orthorhombic barium strontium beryllium oxide Ba₂Sr₂BeO₅ [P2₁2₁2₁] by the learned potential PET-MAD, at its own relaxed structure and not DFT's -> volume after relaxation with a machine learning potential 17.16 Å³/atom, MLIP formation energy (MLIP-relaxed structures) -2.873 eV atom⁻¹, MLIP energy above competing phases (MLIP-relaxed structures) 70 meV/atom